Computed values

formula  symmetry  system  functional  remark  result
LiSe2Y  P4/mmm, tetragonal  -  HSE06 hybrid DFT  -  computed smallest valence-to-conduction band gap at the same k-point 1.019 eV
C4Si2Ti5W  P3m1, trigonal  -  SevenNet-l3i5 (machine-learned potential)  -  formation enthalpy -0.75 eV/atom
Ti3Cu4Sn2  P-62m  -  MACE-MPA-0 (machine-learned potential)  -  incompressibility 115 GPa
Nb3Ta  Fm-3m  -  DFT (PBEsol)  -  lowest optical phonon frequency at Γ (imaginary shown as negative) 143.9 cm-1; electron mean free path λ (300 K) 2.904 nm
Ta8CuRuRh2  I4/mmm  on the lattice of Zr8CuRuRh2  HSE06 hybrid DFT  -  electronic density of states near the Fermi level (within about 0.4 eV) 0.663 states/eV per atom
HfNi2P2  P-3m1, trigonal  -  DFT (PBEsol)  -  incompressibility 181 GPa
FeNi4Rh  Amm2, orthorhombic  -  HSE06 hybrid DFT  doubtful: the cell isn't fully relaxed  electronic density of states near the Fermi level (within about 0.2 eV) 0.295 states/eV per atom; spin polarization around the Fermi energy -22.93 %; largest atomic spin magnetic moment 3.504 μB
Mo5Ti3  Fmmm, orthorhombic  -  r2SCAN meta-GGA  -  computed band gap 0.00 eV
beta-copper aluminum oxide  -  -  HSE06 hybrid DFT  -  computed smallest valence-to-conduction band gap at the same k-point 1.934 eV
ZrFeNiSi2  I-4m2  -  RPA@r2SCAN  -  formation enthalpy -0.65 eV/atom
Ru2B  Pnnm  -  r2SCAN+SOC  -  average volume per atom 11.7 Å^3/atom
TiCr2  Fd-3m  -  HSE12  -  electronic density of states near the Fermi level (within about 0.2 eV) 0.286 states/eV per atom